At the rSCAN level, molybdenum diboride (MoB₂) [P6₃/mmc, hexagonal] shows a near-Fermi-level density of states (DOS, window half-width ≈ 0.4 eV) of 0.258 states/eV per atom.
According to MACE-MPA-0 (machine-learned potential), ScMn2Si2 [I4/mmm] has an atomic volume of 15 Å^3/atom.
According to HSEsol, ordered Hg₀.₄Zn₀.₆S [R3m, rhombohedral] has a calculated electronic band gap of 1.5 eV.
At the r²SCAN-L level, Pd2 Ta3 [I4/mmm, tetragonal] (under biaxial strain of -2% in the (001) plane) shows an atomic volume of 17 Å^3/atom.